Simulation summary

[r2SCAN+rVV10] AgZn2InTe4 (I-42m, tetragonal), In–Zn antisite pair, charge: 0: close anti-site pair energy = 0.17 eV
[r2SCAN+rVV10] 1T-ZrSe2, Se–Zr antisite pair, charge: 0 (remark: ends as another defect, in which an exchanged atom lies far from the site that it was given): close anti-site pair energy = 7.99 eV